Compound; Symmetry; Case; Functional; Remark; Isotropic HFCC for ¹³C [MHz]; b(¹³C) (where A∥ = a + 2b) [MHz]; Local spin population from Voronoi analysis [electrons]
4H-SiC; P63mc; Al on Si's site next to B on C's site, 4H polytype, charge +1, spin 1/2, on the hexagonal site of Si and the quasi-cubic site of C, about Cs symmetry, nucleus: C with 4 Si at 1.89 to 1.91 Å, 2.85 Å from the atom with the most spin, mean of 2 alike; PBEsol on HSE06 geometries; "this charge is never the stable one; probably depends on the cell's size"; 3.94; 3.06; 0.028
C; Fd-3m; Mg on C's site next to O on C's site, charge -1, spin 1/2, about Cs symmetry, nucleus: C with 4 C at 1.53 to 1.55 Å, 2.32 Å from the atom with the most spin, mean of 2 alike; DD-PBE0 on HSE06 geometries; -; 42.9; 4.88; 0.041